DFT results

We ran r2SCAN+rVV10 on La3SbN [P63/mmc] and found that its mean Bader basin volume (La) is 24.2 Å³, its mean Bader basin volume (Sb) is 42.6 Å³ and its mean Bader basin volume (N) is 13.4 Å³.
We ran r²SCAN on ordered Ba0.8Sr0.2Zn [P4/mmm] and found that its mean Bader basin volume (Ba) is 31.2 Å³, its mean Bader basin volume (Sr) is 22.6 Å³ and its mean Bader basin volume (Zn) is 36.5 Å³.
When Mo2Mn4Ga3C3 (molybdenum manganese gallium carbide) [C2/c] is calculated with r²SCAN, the mean Bader basin volume (Mo) is 13.6 Å³, the mean Bader basin volume (Mn) is 10.2 Å³, the mean Bader basin volume (Ga) is 16.8 Å³ and the mean Bader basin volume (C) is 9.8 Å³.
We ran r2SCAN+rVV10 on AmCl4 [P-1] and found that its mean Bader basin volume (Am) is 19.4 Å³ and its mean Bader basin volume (Cl) is 29.5 Å³.
When Cu3Ge (copper germanide) [Imm2] is calculated with r²SCAN, the mean Bader basin volume (Cu) is 11.8 Å³ and the mean Bader basin volume (Ge) is 14.7 Å³.
When CaCo9Si4 (calcium cobalt silicide) [I4/mcm] is calculated with r²SCAN, the mean Bader basin volume (Ca) is 12.3 Å³, the mean Bader basin volume (Co) is 11.9 Å³ and the mean Bader basin volume (Si) is 12.5 Å³.
When PaOCl [R-3m] is calculated with r2SCAN+rVV10, the mean Bader basin volume (Pa) is 20.3 Å³, the mean Bader basin volume (O) is 11.4 Å³ and the mean Bader basin volume (Cl) is 29.9 Å³.
We ran r²SCAN on intermetallic Cu2Sn [P4/nmm] and found that its mean Bader basin volume (Cu) is 13.2 Å³ and its mean Bader basin volume (Sn) is 20.6 Å³.
We ran r²SCAN on Y8SiSe3S3 [R-3m] and found that its mean Bader basin volume (Y) is 18.7 Å³, its mean Bader basin volume (Si) is 32.0 Å³, its mean Bader basin volume (Se) is 32.0 Å³ and its mean Bader basin volume (S) is 27.9 Å³.
When TiAt2O7 [Cmcm] is calculated with r²SCAN, the mean Bader basin volume (Ti) is 6.8 Å³, the mean Bader basin volume (At) is 15.4 Å³ and the mean Bader basin volume (O) is 14.7 Å³.
When Mn6RhPt [P4/mmm] is calculated with r²SCAN, the mean Bader basin volume (Mn) is 12.1 Å³, the mean Bader basin volume (Rh) is 19.1 Å³ and the mean Bader basin volume (Pt) is 21.6 Å³.
We ran r²SCAN on Y2NS [R-3m] and found that its mean Bader basin volume (Y) is 14.2 Å³, its mean Bader basin volume (N) is 17.2 Å³ and its mean Bader basin volume (S) is 25.2 Å³.
When LuTiGe (lutetium titanium germanide) [P4/nmm] is calculated with r²SCAN, the mean Bader basin volume (Lu) is 16.4 Å³, the mean Bader basin volume (Ti) is 14.2 Å³ and the mean Bader basin volume (Ge) is 29.1 Å³.
When TlAlO2 (thallium aluminum oxide) [Fd-3m] is calculated with r²SCAN, the mean Bader basin volume (Tl) is 27.3 Å³, the mean Bader basin volume (Al) is 3.3 Å³ and the mean Bader basin volume (O) is 16.7 Å³.
We ran r²SCAN on intermetallic Ta2Ni2Ru [P4/mbm] and found that its mean Bader basin volume (Ta) is 13.0 Å³, its mean Bader basin volume (Ni) is 13.0 Å³ and its mean Bader basin volume (Ru) is 18.0 Å³.
When intermetallic PuPd6Au [P4/mmm] is calculated with r²SCAN, the mean Bader basin volume (Pu) is 16.9 Å³, the mean Bader basin volume (Pd) is 16.1 Å³ and the mean Bader basin volume (Au) is 18.1 Å³.
When intermetallic La2YBi2 [P4/mbm] is calculated with r2SCAN+rVV10, the mean Bader basin volume (La) is 26.6 Å³, the mean Bader basin volume (Y) is 28.4 Å³ and the mean Bader basin volume (Bi) is 41.9 Å³.
When CeAsO3 [P21/m] is calculated with r2SCAN+U, the mean Bader basin volume (Ce) is 17.4 Å³, the mean Bader basin volume (As) is 12.4 Å³ and the mean Bader basin volume (O) is 13.2 Å³.
When intermetallic BaZnSn4 [Cmcm] is calculated with r²SCAN, the mean Bader basin volume (Ba) is 29.2 Å³, the mean Bader basin volume (Zn) is 20.9 Å³ and the mean Bader basin volume (Sn) is 32.1 Å³.
When CrMnRhGe [F-43m] is calculated with r²SCAN, the mean Bader basin volume (Cr) is 11.3 Å³, the mean Bader basin volume (Mn) is 11.0 Å³, the mean Bader basin volume (Rh) is 17.3 Å³ and the mean Bader basin volume (Ge) is 15.1 Å³.
When Y2ScS3 (yttrium scandium sulfide) [P-3m1] is calculated with r²SCAN, the mean Bader basin volume (Y) is 15.1 Å³, the mean Bader basin volume (Sc) is 11.1 Å³ and the mean Bader basin volume (S) is 26.1 Å³.
We ran r2SCAN+U on FeAmTeO6 [P-31c] and found that its mean Bader basin volume (Fe) is 7.6 Å³, its mean Bader basin volume (Am) is 18.4 Å³, its mean Bader basin volume (Te) is 8.4 Å³ and its mean Bader basin volume (O) is 14.0 Å³.
We ran r²SCAN on Ca3AlGe2 (calcium aluminum germanide) [Pnma] and found that its mean Bader basin volume (Ca) is 16.0 Å³, its mean Bader basin volume (Al) is 19.7 Å³ and its mean Bader basin volume (Ge) is 44.0 Å³.
When Rb2AgF3 (rubidium silver fluoride) [C2/c] is calculated with r²SCAN, the mean Bader basin volume (Rb) is 26.0 Å³, the mean Bader basin volume (Ag) is 23.3 Å³ and the mean Bader basin volume (F) is 17.3 Å³.